Computed values

[LDA] Rb2NaAgTiS4 in C222: CBM effective mass = 1.19 m0
[PBEsol] B2 KH, (001) biaxial strain, ε = -1.2%: ΔE vs. the undeformed cell = 1.115 meV atom⁻¹, mean in-plane stress σ∥ (positive = tensile) = -0.685 GPa